Computed values

| crystal | system | functional | remark | O 1s core ionization energy (relative to the vacuum level of the surface with no adsorbate, calibrated using one experimental peak) [eV] | ΔEB(O 1s) relative to the substrate line [eV] |
|---|---|---|---|---|---|
| α-cristobalite SiO₂(101) surface with 4.9 single silanol groups per nm² | O atom (in C12H29O4Zr; bonded to C and Zr; one of 3 alike) of reacted Zr(OiPr)4 (turned into C12H29O4Zr (with H from the slab, on O)), adsorbate coverage of 0.61 per nm² | HSE06 ΔSCF on r2SCAN+rVV10 geometries | its lab check passed, but had no case like this; other products may be lower | 535.77 | -2.18 |
| HfO₂(1̄11) (monoclinic, hydroxylated, 2.3 terminal OH + 2.3 bridging OH + 2.3 H₂O per nm²) | surface O atom (bonded to 3 Hf, and to Sn of the adsorbate; 1.6 Å below the adsorbate-free surface's top heavy atom) beside the adsorbed product of the step O-H* + Sn(NMe2)4 → O-Sn(NMe2)3* + HNMe2, adsorbate coverage of 0.76 per nm² | HSE06 ΔSCF on r2SCAN+rVV10 geometries | its lab check passed, but had no case like this; the product may have lower forms | 534.61 | -0.11 |